First-principles data

crystal & functional & remark & result \\
\hline
amorphous H48Si24C17N11 at 2.296 g/cm³ & r2SCAN & a learned potential made the glass & static dielectric constant 6.64 \\
amorphous SiBO$_x$N$_y$ (Si:B = 69:31, O:N = 85:15) & r²SCAN with HSE06's shift & a learned potential made the glass & calculated band gap energy by the Tauc method 5.74 eV; n at 633 nm 1.498 \\
amorphous Si$_{17.9}$Al$_{6.7}$P$_{6.7}$B$_{2.4}$O$_{66.3}$ & r2SCAN & a learned potential made the glass & static dielectric constant 4.20 \\
amorphous Ge43As22Sb5Se30 & r²SCAN with HSE06's shift & a learned potential made the glass & n at 1550 nm 4.121 \\
amorphous Ge30As26Te39Se5 & r2SCAN & a learned potential made the glass & static dielectric constant 24.9 \\
amorphous Si56Y30Al14 oxide & r²SCAN with HSE06's shift & a learned potential made the glass & calculated band gap energy by the Tauc method 6.40 eV; n at 633 nm 1.678 \\
amorphous Ba$_{0.25}$Pb$_{0.25}$Te$_{0.5}$O$_{1.5}$ & r2SCAN & a learned potential made the glass & static dielectric constant 16.0 \\
amorphous Si$_{0.69}$B$_{0.21}$P$_{0.1}$O$_{1.945}$ & r2SCAN & a learned potential made the glass & static dielectric constant 3.87 \\
amorphous Ag$_{0.18}$As$_{0.2}$Se$_{0.62}$ & r²SCAN with HSE06's shift & a learned potential made the glass; this method failed a lab check: Tauc gap, between like materials & calculated band gap energy by the Tauc method 0.968 eV \\
amorphous Fe–B (75 at.% Fe and 25 at.% B) & r2SCAN & a learned potential made the glass & mass density 7.258 g/cc; ⟨CN⟩ 12.1; bond length (mean) 2.441 Å; E$_{form}$ -0.00102 eV per atom \\
amorphous Si$_{0.55}$Al$_{0.28}$Y$_{0.17}$O$_{1.775}$ & r2SCAN & a learned potential made the glass & static dielectric constant 7.12 \\
amorphous Ti$_{0.89}$Si$_{0.11}$O$_2$ & r²SCAN with HSE06's shift & a learned potential made the glass & calculated band gap energy by the Tauc method 4.05 eV; n at 633 nm 2.295 \\
amorphous Ge–Sb–Se (50 at.% Ge, 20 at.% Sb and 30 at.% Se) & r2SCAN & a learned potential made the glass & static dielectric constant 26.9 \\
amorphous Zr60Bi31Hf9 oxide & r²SCAN+rVV10 & a learned potential made the glass & mass density 6.887 g/cc; Young's modulus 108 GPa; average cation coordination number 6.09; bond length (mean) 2.179 Å; E$_{form}$ -3.01 eV per atom \\
amorphous SiO$_x$N$_y$ (O:N = 36:64) & r²SCAN with HSE06's shift & a learned potential made the glass & calculated band gap energy by the Tauc method 5.12 eV; n at 633 nm 1.854 \\
amorphous Ti$_{0.74}$Nb$_{0.2}$Pb$_{0.06}$O$_{2.04}$ & r²SCAN+rVV10 & a learned potential made the glass & mass density 4.489 g/cc; Young's modulus 104 GPa; average cation coordination number 5.74; bond length (mean) 1.998 Å; E$_{form}$ -3.12 eV per atom \\